Simulation summary

Compound  System  Theory  Remark  ΔE$_B$(Y 3d) relative to the same site in the perfect lattice [eV]  Y 3d core-level binding energy shift relative to the average over Y sites in the perfect crystal [eV]
C-type Y$_2$O$_3$  O self-interstitial, charge 0, atom: Y with 7 O at 2.21 to 2.36 Å, 2.2 Å from the defect  PBEsol ΔSCF on r²SCAN geometries  such values missed their lab check, which had only other elements  -0.21  -0.23